Calculated properties

With PBE0-D3(BJ)/SMD//B3LYP-D4, we obtain for the aqueous H2O + P(O)(OH)2(OB(OH)2) reaction that gives H3PO4 + B(OH)3 (solutes in molecular (undissociated) form, 1 M in pure water, implicit solvation only) (remark: checked against only a few measurements) a Gibbs free energy of reaction at 25 °C of -18.7 kJ mol⁻¹. With ωB97M-V/SMD//B3LYP-D4, we obtain for the aqueous reaction with reactants H2O2 and Si(OH)(GeH3)2(SiH3) and products H2O and Si(OH)(GeH3)2(OSiH3) (solutes in molecular (undissociated) form, 1 M in pure water, implicit solvation only) (remark: checked against only a few measurements) a Gibbs free energy of reaction at 25 °C of -519.1 kJ mol⁻¹ and an electronic reaction energy of -535.0 kJ mol⁻¹. Calculations on the aqueous reaction with reactants H2O and Si(GeH3)2(SiH3)(SiH2OH) and products SiH2(OH)2 and SiH(GeH3)2(SiH3) (solutes in molecular (undissociated) form, 1 M in pure water, implicit solvation only) with PBE0-D3(BJ)/SMD//B3LYP-D4 (remark: checked against only a few measurements) yield a Gibbs free energy of reaction at 25 °C of -81.3 kJ mol⁻¹. Calculations on the aqueous reaction H2O + Y(OH)2(OYCl2(H2O))(H2O) → YCl2(OH)(H2O) + Y(OH)3(H2O) (undissociated molecules at 1 mol/L in pure water, no explicit solvent) with DLPNO-CCSD(T)/CBS//B3LYP-D4 plus ωB97M-V/SMD solvation (remark: checked against only a few measurements) yield a Gibbs free energy of reaction at 25 °C of 40.5 kJ mol⁻¹. With ωB97M-V/C-PCM//B3LYP-D4, we obtain for the aqueous reaction Si(NH2)3(NHSiH3) + H2O → NH3 + Si(OH)(NH2)2(NHSiH3) (undissociated molecules at 1 mol/L in pure water, no explicit solvent) (remark: checked against only a few measurements) a Gibbs free energy of reaction at 25 °C of -55.9 kJ mol⁻¹. Calculations on the aqueous reaction H2O2 + GeH(GeH3)(SiH3)2 → H2O + GeH(GeH3)(SiH3)(OSiH3) (undissociated molecules at 1 mol/L in pure water, no explicit solvent) with ωB97M-V/SMD//B3LYP-D4 (remark: checked against only a few measurements) yield a Gibbs free energy of reaction at 25 °C of -412.6 kJ mol⁻¹ and an electronic reaction energy of -426.3 kJ mol⁻¹. Calculations on the aqueous reaction with reactants CH3C(O)OOH and SiH(OSiH3)3 and products CH3COOH and Si(OH)(OSiH3)3 (solutes in molecular (undissociated) form, 1 M in pure water, implicit solvation only) with PBE0-D3(BJ)/SMD//B3LYP-D4 (remark: checked against only a few measurements) yield a Gibbs free energy of reaction at 25 °C of -437.6 kJ mol⁻¹. With ωB97M-V/SMD//B3LYP-D4, we obtain for the aqueous reaction CH3C(O)OOH + H16Si10 (SMILES [SiH2]1[SiH]2[SiH2][SiH]3[SiH2][SiH]1[SiH2][SiH]([SiH2]2)[SiH2]3) → CH3COOH + H16OSi10 (SMILES O[Si]12[SiH2][SiH]3[SiH2][SiH]([SiH2][SiH]([SiH2]3)[SiH2]1)[SiH2]2) (solutes in molecular (undissociated) form, 1 M in pure water, implicit solvation only) (remark: checked against only a few measurements) a Gibbs free energy of reaction at 25 °C of -398.3 kJ mol⁻¹ and an electronic reaction energy of -406.6 kJ mol⁻¹. Calculations on the aqueous reaction with reactants HF and Si(OH)2(NH2)(OSiH3) and products SiF(OH)2(NH2) and SiH3(OH) (solutes in molecular (undissociated) form, 1 M in pure water, implicit solvation only) with ωB97M-V/C-PCM//B3LYP-D4 (remark: checked against only a few measurements) yield a Gibbs free energy of reaction at 25 °C of -29.8 kJ mol⁻¹. Calculations on the aqueous reaction HBr + Sn(OH)3(OSn(OH)3) → SnBr(OH)3 + Sn(OH)4 (undissociated molecules at 1 mol/L in pure water, no explicit solvent) with PBE0-D3(BJ)/SMD//B3LYP-D4 (remark: checked against only a few measurements) yield a Gibbs free energy of reaction at 25 °C of -84.1 kJ mol⁻¹. With DLPNO-CCSD(T)/CBS//B3LYP-D4 plus ωB97M-V/SMD solvation, we obtain for the reaction in water from reactants H3PO4 and Si(OH)2(NHSiH3)2 to products SiH3(NH2) and Si(OH)2(NHSiH3)(OP(O)(OH)2) (solutes in molecular (undissociated) form, 1 M in pure water, implicit solvation only) (remark: checked against only a few measurements) a Gibbs free energy of reaction at 25 °C of -31.8 kJ mol⁻¹. Calculations on the aqueous reaction HF + Si(NH2)3(NHSiF3) → SiF3(NH2) + SiF(NH2)3 (undissociated molecules at 1 mol/L in pure water, no explicit solvent) with PBE0-D3(BJ)/SMD//B3LYP-D4 (remark: checked against only a few measurements; the continuum hydrates HF too weakly) yield a Gibbs free energy of reaction at 25 °C of -80.5 kJ mol⁻¹. Calculations on the aqueous transformation of the reactants H2O and Sc(OH)2(OScF(OH)(H2O))(H2O) into the products ScF(OH)2(H2O) and Sc(OH)3(H2O) (solutes in molecular (undissociated) form, 1 M in pure water, implicit solvation only) with r²SCAN-D4/SMD//B3LYP-D4 (remark: checked against only a few measurements) yield a Gibbs free energy of reaction at 25 °C of 40.1 kJ mol⁻¹. Calculations on the aqueous reaction with reactants S(O)2(OH)(OOH) and SiH(SiH3)3 and products H2SO4 and SiH(SiH3)2(OSiH3) (solutes in molecular (undissociated) form, 1 M in pure water, implicit solvation only) with PBE0-D3(BJ)/SMD//B3LYP-D4 (remark: checked against only a few measurements) yield a Gibbs free energy of reaction at 25 °C of -473.7 kJ mol⁻¹. With ωB97M-V/SMD//B3LYP-D4, we obtain for the aqueous reaction HCl + Ga(OH)2(OGaF2(H2O))(H2O) → GaF2Cl(H2O) + Ga(OH)3(H2O) (undissociated molecules at 1 mol/L in pure water, no explicit solvent) (remark: checked against only a few measurements) a Gibbs free energy of reaction at 25 °C of -22.8 kJ mol⁻¹ and an electronic reaction energy of -12.0 kJ mol⁻¹. Calculations on the aqueous reaction with reactants H2O and SiH(GeH3)(SiH3)2 and products Si(OH)(GeH3)(SiH3)2 and H2 (solutes in molecular (undissociated) form, 1 M in pure water, implicit solvation only) with r²SCAN-D4/SMD//B3LYP-D4 (remark: checked against only a few measurements) yield a Gibbs free energy of reaction at 25 °C of -39.9 kJ mol⁻¹. Calculations on the aqueous-phase reaction [BF2(OH)2]⁻ + H2O → [BF(OH)3]⁻ + HF (solutes in molecular (undissociated) form, 1 M in pure water, implicit solvation only) with r²SCAN-D4/SMD//B3LYP-D4 (remark: ωB97M-V favors borates' fluorination far too much, to judge by measurements; the continuum hydrates HF too weakly) yield a Gibbs free energy of reaction at 25 °C of 56.4 kJ mol⁻¹. Calculations on the aqueous reaction HF + H8F2O5Si5 (SMILES F[Si]1(F)O[SiH2]O[SiH2]O[SiH2]O[SiH2]O1) → SiF3(OSiH2OSiH2OSiH2OSiH2OH) (solutes in molecular (undissociated) form, 1 M in pure water, implicit solvation only) with DLPNO-CCSD(T)/CBS//B3LYP-D4 plus ωB97M-V/SMD solvation (remark: checked against only a few measurements; the continuum hydrates HF too weakly) yield a Gibbs free energy of reaction at 25 °C of 8.0 kJ mol⁻¹. Calculations on the aqueous reaction with reactants CH3C(O)OOH and Si(SiH3)3(OSiH3) and products CH3COOH and Si(SiH3)2(OSiH3)2 (solutes in molecular (undissociated) form, 1 M in pure water, implicit solvation only) with r²SCAN-D4/SMD//B3LYP-D4 (remark: checked against only a few measurements) yield a Gibbs free energy of reaction at 25 °C of -497.4 kJ mol⁻¹. Calculations on the aqueous reaction with reactants H2O and InCl2(SbH2)(H2O) and products InCl2(OH)(H2O) and SbH3 (solutes in molecular (undissociated) form, 1 M in pure water, implicit solvation only) with ωB97M-V/SMD//B3LYP-D4 (remark: checked against only a few measurements) yield a Gibbs free energy of reaction at 25 °C of 65.5 kJ mol⁻¹ and an electronic reaction energy of 87.7 kJ mol⁻¹. Calculations on the aqueous reaction with reactants NH2OH and SiH(OSiH3)3 and products Si(ONH2)(OSiH3)3 and H2 (solutes in molecular (undissociated) form, 1 M in pure water, implicit solvation only) with ωB97M-V/SMD//B3LYP-D4 (remark: checked against only a few measurements) yield a Gibbs free energy of reaction at 25 °C of -73.7 kJ mol⁻¹ and an electronic reaction energy of -79.7 kJ mol⁻¹. Calculations on the aqueous reaction with reactants CH3C(O)OOH and SiHF2(SiH3) and products CH3COOH and SiF2(OH)(SiH3) (solutes in molecular (undissociated) form, 1 M in pure water, implicit solvation only) with DLPNO-CCSD(T)/CBS//B3LYP-D4 plus ωB97M-V/SMD solvation (remark: checked against only a few measurements) yield a Gibbs free energy of reaction at 25 °C of -467.3 kJ mol⁻¹. Calculations on the aqueous reaction HOOCCOOH + Zn(OH)(OSn(OH)3)(H2O)2 → Zn(OH)(OC(O)(C(O)(OH)))(H2O)2 + Sn(OH)4 (solutes in molecular (undissociated) form, 1 M in pure water, implicit solvation only) with ωB97M-V/C-PCM//B3LYP-D4 (remark: checked against only a few measurements) yield a Gibbs free energy of reaction at 25 °C of -48.1 kJ mol⁻¹. Calculations on the aqueous transformation of the reactants HF and Sc(OH)2(OScF2(H2O))(H2O) into the products ScF3(H2O) and Sc(OH)3(H2O) (solutes in molecular (undissociated) form, 1 M in pure water, implicit solvation only) with ωB97M-V/C-PCM//B3LYP-D4 (remark: checked against only a few measurements) yield a Gibbs free energy of reaction at 25 °C of -18.6 kJ mol⁻¹. With r²SCAN-D4/SMD//B3LYP-D4, we obtain for the aqueous reaction H2O + [SiH(OH)(BH3)(SiH3)]⁻ → [Si(OH)2(BH3)(SiH3)]⁻ + H2 (solutes in molecular (undissociated) form, 1 M in pure water, implicit solvation only) (remark: checked against only a few measurements) a Gibbs free energy of reaction at 25 °C of -78.7 kJ mol⁻¹. Calculations on the aqueous reaction with reactants CH3C(O)OOH and Si(OH)2(SiH3)2 and products CH3COOH and Si(OH)2(SiH3)(OSiH3) (solutes in molecular (undissociated) form, 1 M in pure water, implicit solvation only) with DLPNO-CCSD(T)/CBS//B3LYP-D4 plus ωB97M-V/SMD solvation (remark: checked against only a few measurements) yield a Gibbs free energy of reaction at 25 °C of -556.6 kJ mol⁻¹. Calculations on the aqueous reaction H2O + Si(OH)3(CH(SiH3)2) → Si(OH)4 + SiH3(CH2SiH3) (undissociated molecules at 1 mol/L in pure water, no explicit solvent) with ωB97M-V/SMD//B3LYP-D4 (remark: checked against only a few measurements) yield a Gibbs free energy of reaction at 25 °C of -91.8 kJ mol⁻¹ and an electronic reaction energy of -75.1 kJ mol⁻¹. With ωB97M-V/SMD//B3LYP-D4, we obtain for the conversion of H3PO4 and InCl2(PH2)(H2O) to P(O)(OH)2(OInCl2(H2O)) and PH3 in aqueous medium (solutes in molecular (undissociated) form, 1 M in pure water, implicit solvation only) (remark: checked against only a few measurements) a Gibbs free energy of reaction at 25 °C of -8.6 kJ mol⁻¹ and an electronic reaction energy of -16.4 kJ mol⁻¹. With PBE0-D3(BJ)/SMD//B3LYP-D4, we obtain for the aqueous reaction H3PO4 + Si(OH)3(OSi(OH)2(OSi(OH)3)) → Si(OH)2(OSi(OH)3)(OP(O)(OH)2) + Si(OH)4 (solutes in molecular (undissociated) form, 1 M in pure water, implicit solvation only) (remark: checked against only a few measurements) a Gibbs free energy of reaction at 25 °C of -0.4 kJ mol⁻¹. Calculations on the aqueous reaction HF + Si(SiH3)3(SiH2OH) → SiH2F(OH) + SiH(SiH3)3 (undissociated molecules at 1 mol/L in pure water, no explicit solvent) with r²SCAN-D4/SMD//B3LYP-D4 (remark: checked against only a few measurements; the continuum hydrates HF too weakly) yield a Gibbs free energy of reaction at 25 °C of -133.1 kJ mol⁻¹. Calculations on the aqueous transformation of the reactants HCl and In(OH)2(OIn(OH)2(H2O))(H2O) into the products InCl(OH)2(H2O) and In(OH)3(H2O) (solutes in molecular (undissociated) form, 1 M in pure water, implicit solvation only) with r²SCAN-D4/SMD//B3LYP-D4 (remark: checked against only a few measurements) yield a Gibbs free energy of reaction at 25 °C of -52.1 kJ mol⁻¹. Calculations on the aqueous HF + Ti(NH2)3(NHTi(NH2)3) reaction that gives TiF(NH2)3 + Ti(NH2)4 (solutes in molecular (undissociated) form, 1 M in pure water, implicit solvation only) with LC-ωPBE-D3(BJ)/SMD//B3LYP-D4 (remark: checked against only a few measurements; the continuum hydrates HF too weakly) yield a Gibbs free energy of reaction at 25 °C of -103.6 kJ mol⁻¹.